{"compound": "α-cristobalite SiO2(101) with 4.9 single silanols per nm²", "system": "reaction O-ZrCl3* + H2O + H2O → O-ZrCl2(OH)* + HCl + H2O (co-reactant's ligand exchange; following O-H* + ZrCl4 → O-ZrCl3* + HCl; the grafted Zr is bonded to one O and one OH of the surface), 1.63 nm² cell", "method": "rev-vdW-DF2//r²SCAN+rVV10", "remark": "not checked against measurements", "adsorption energy of both molecules together, before reaction, negative if bound [eV]": -1.71, "E_rxn (separated products vs. separated reactants) [eV]": 0.23, "energy change from separated reactants to products still adsorbed on the surface [eV]": -0.69, "energy required to desorb both gaseous products [eV]": 0.92}